Calculated properties

Y4GeSbTe2 in P2/m by r2SCAN+rVV10 => orbital-resolved DOS at E_F for Y 4d (eV⁻¹ per Y atom) 0.41, orbital-resolved DOS at E_F for Ge 4s (eV⁻¹ per Ge atom) 0.002, orbital-resolved DOS at E_F for Ge 4p (eV⁻¹ per Ge atom) 0.074, orbital-resolved DOS at E_F for Sb 5s (eV⁻¹ per Sb atom) 0.002, orbital-resolved DOS at E_F for Sb 5p (eV⁻¹ per Sb atom) 0.065, orbital-resolved DOS at E_F for Te 5s (eV⁻¹ per Te atom) 0.002